Simulation summary

hexagonal GaTe by PBE+D3+SOC => average DOS within approximately ±0.2 eV of the Fermi level 0.026 states/eV per atom
1T-PtSSe, 2D sheet, 3 ML by PBE+D3(BJ) (remark: doubtful) => average DOS within approximately ±0.2 eV of the Fermi level 0.148 states/eV per atom
monoclinic NbW<sub>2</sub>S<sub>6</sub> (niobium tungsten sulfide) [Cm, no. 8] by rVV10 => average DOS within approximately ±0.2 eV of the Fermi level 0.344 states/eV per atom
W3Ni [Pm-3m], (111) surface, 8.9 Å film by PBEsol => average DOS within approximately ±0.2 eV of the Fermi level 1.111 states/eV per atom
monoclinic GaTaTe<sub>4</sub> (gallium tantalum telluride) [P2/m, no. 10], 2D sheet, 3 ML by PBE+rVV10L => average DOS within approximately ±0.2 eV of the Fermi level 0.487 states/eV per atom
rock-salt LaSb [Fm-3m] by PBEsol (remark: doubtful) => average DOS within approximately ±0.2 eV of the Fermi level 0.156 states/eV per atom
cubic intermetallic LiMg<sub>2</sub>Ag [Fm-3m, no. 225] by WC => average DOS within approximately ±0.2 eV of the Fermi level 0.344 states/eV per atom, mean Fermi velocity ⟨v<sub>F</sub>⟩ 10.29 10⁵ m/s
intermetallic TiMo, (001)-oriented film, thickness ≈ 10 Å, indexed as {211} in the underlying cubic cell, Nb substituted for the outermost Ti by PBEsol => average DOS within approximately ±0.2 eV of the Fermi level 1.171 states/eV per atom
(010)-oriented orthorhombic intermetallic CoFe surface [Cmme, no. 67], 4.0 Å thin film by PBE => average DOS within approximately ±0.2 eV of the Fermi level 0.940 states/eV per atom, spin polarisation near the Fermi level -60.08 %, highest spin moment of any atom 2.627 μB
(010)-oriented orthorhombic intermetallic NbWMo<sub>2</sub> surface [Cmm2, no. 35], 9.1 Å thin film by LDA => average DOS within approximately ±0.2 eV of the Fermi level 0.818 states/eV per atom
(0001)-oriented hexagonal close-packed Ir surface, 15.6 Å thin film by vdW-DF-C09 => average DOS within approximately ±0.2 eV of the Fermi level 1.282 states/eV per atom
monoclinic CoPdSi<sub>2</sub> (cobalt palladium silicide) [P2<sub>1</sub>, no. 4], (001) surface plane, 9.2 Å thin film by revPBE => average DOS within approximately ±0.2 eV of the Fermi level 0.568 states/eV per atom
(001)-oriented monoclinic intermetallic BaHgPb surface [C2/m, no. 12], 6.1 Å thin film by PBEsol => average DOS within approximately ±0.2 eV of the Fermi level 0.637 states/eV per atom
(11-20)-oriented hexagonal intermetallic AgCu<sub>2</sub>Sn surface [P-6m2, no. 187], 8.1 Å thin film by rev-vdW-DF2 (remark: doubtful: the cells may differ in a second way, such as a distortion that only some of them made, so their differences needn't come from the stated change) => average DOS within approximately ±0.2 eV of the Fermi level 0.295 states/eV per atom
tetragonal RuPd<sub>2</sub>NiGe<sub>2</sub> (ruthenium palladium nickel germanide) [P-4m2, no. 115], (001) surface plane, 19.2 Å thin film by r²SCAN => average DOS within approximately ±0.2 eV of the Fermi level 0.792 states/eV per atom
Pt, (111)-oriented film, around 9 Å in thickness by WC => average DOS within approximately ±0.2 eV of the Fermi level 1.949 states/eV per atom
NiSi (nickel silicide), (001)-oriented film, roughly 8 Å in thickness, outermost Si sites occupied by Ge by PBE => average DOS within approximately ±0.2 eV of the Fermi level 0.379 states/eV per atom
beta-tin-type InSb [I-4m2] by PBE => average DOS within approximately ±0.2 eV of the Fermi level 0.430 states/eV per atom, mean Fermi velocity ⟨v<sub>F</sub>⟩ 11.58 10⁵ m/s
(110)-oriented orthorhombic intermetallic AuIn<sub>4</sub> surface [Ccce, no. 68], 11.3 Å thin film by PBEsol (remark: doubtful) => average DOS within approximately ±0.2 eV of the Fermi level 0.370 states/eV per atom
fcc Li by LDA => average DOS within approximately ±0.2 eV of the Fermi level 0.498 states/eV per atom, mean Fermi velocity ⟨v<sub>F</sub>⟩ 7.773 10⁵ m/s
1T-TiSe2 [P-3m1], sheet, 2 layers by rev-vdW-DF2 => average DOS within approximately ±0.2 eV of the Fermi level 0.264 states/eV per atom
B2 NiAl by optB86b-vdW => average DOS within approximately ±0.2 eV of the Fermi level 0.407 states/eV per atom, mean Fermi velocity ⟨v<sub>F</sub>⟩ 7.478 10⁵ m/s
(010)-oriented orthorhombic intermetallic TiTaAl<sub>4</sub> surface [Amm2, no. 38], 5.8 Å thin film by PBEsol => average DOS within approximately ±0.2 eV of the Fermi level 0.623 states/eV per atom
(100)-oriented monoclinic ordered PdGe<sub>0.5</sub>Si<sub>0.5</sub> surface [P2<sub>1</sub>, no. 4], 9.9 Å thin film by RPBE => average DOS within approximately ±0.2 eV of the Fermi level 0.344 states/eV per atom